Calculated properties

r2SCAN+rVV10 predicts that the (110) surface of Sc-Nb-Ru compound ScNbRu2 (space group Fm-3m, cubic) has a γ_surf of 2.75 J m-2.
r2SCAN meta-GGA gives the (21-31) surface of Mn3TeO6 (manganese orthotellurate) (space group R-3, rhombohedral) a γ_surf of 0.62 J m-2.
DFT (PBEsol) gives a (010)-oriented orthorhombic strontium stannate surface (space group Pnma, orthorhombic) a γ_surf of 1.21 J m-2.
r2SCAN meta-GGA gives the (001) surface of Pd-Cu-Sn compound Pd6CuSn2 (space group P42/mnm, tetragonal) a γ_surf of 1.39 J m-2.
r2SCAN meta-GGA gives the (010) surface of gallium tin sulfide (Ga2Sn2S5) (space group Pna21, orthorhombic) a γ_surf of 0.35 J m-2.
r2SCAN meta-GGA gives a (103)-oriented Mg2TeS surface (space group I-42d, tetragonal) a γ_surf of 0.57 J m-2.
r2SCAN meta-GGA gives the (20-1) surface of Fe-Co-Ga compound Fe3CoGa (space group Cm, monoclinic) a γ_surf of 2.00 J m-2.
r2SCAN meta-GGA gives the (100) surface of Ba-Sn compound Ba3Sn5 (space group Cmcm, orthorhombic) a γ_surf of 0.55 J m-2.
r2SCAN meta-GGA gives the (10-10) surface of Ti2Nb2GaC3 (space group P63/mmc) a γ_surf of 1.91 J m-2.
r2SCAN meta-GGA predicts that the (01-12) surface of holmium molybdenum selenide (HoMo6Se8) (space group R-3, rhombohedral) has a γ_surf of 0.58 J m-2.
r2SCAN meta-GGA gives the (0001) surface of Lu2Ni3Si (space group P63/mmc) (no spin) a γ_surf of 1.85 J m-2.
r2SCAN+rVV10 gives the (10-16) surface of mercury molybdenum nitride (HgMoN2) (space group P63/mmc, hexagonal) a γ_surf of 1.68 J m-2.
r2SCAN meta-GGA predicts that the (100) surface of Sr2RhTaO6 (space group I4/m) has a γ_surf of 1.54 J m-2.
r2SCAN meta-GGA gives the (110) surface of cobalt platinum silicide (Co7PtSi16) (space group Fm-3m, cubic) (nonmagnetic calculation) a γ_surf of 1.82 J m-2.
r2SCAN meta-GGA predicts that the (001) surface of hafnium telluride (HfTe4) (space group P21/m, monoclinic) has a γ_surf of 0.03 J m-2.
r2SCAN+rVV10 gives the (201) surface of barium tin telluride (Ba2SnTe3) (space group C2/c, monoclinic) a γ_surf of 0.39 J m-2.
r2SCAN meta-GGA predicts that a (20-1)-oriented Pr3Si2S8Cl surface (space group C2/c, monoclinic) has a γ_surf of 0.37 J m-2.
r2SCAN meta-GGA gives the (110) surface of La2NbO5 (space group C2/m) a γ_surf of 0.79 J m-2.
r2SCAN meta-GGA gives the (210) surface of Ta-Os compound Ta4Os (space group I4/m, tetragonal) a γ_surf of 2.99 J m-2.
r2SCAN meta-GGA predicts that the (010) surface of Fe-Ga compound Fe5Ga3 (space group Fmm2, orthorhombic) has a γ_surf of 1.44 J m-2.
r2SCAN+U predicts that a (311)-oriented cobalt chromite spinel surface (remark: may be polar) has a γ_surf of 1.99 J m-2.
r2SCAN meta-GGA predicts that the (010) surface of potassium magnesium zinc oxide (K2Mg2ZnO4) (space group C2/c, monoclinic) has a γ_surf of 0.76 J m-2.
r2SCAN+rVV10 predicts that the (0001) surface of NaNbO2 (space group P63/mmc) has a γ_surf of 1.32 J m-2.
r2SCAN+U predicts that the (111) surface of V3BO6 (space group Pnma) has a γ_surf of 1.55 J m-2.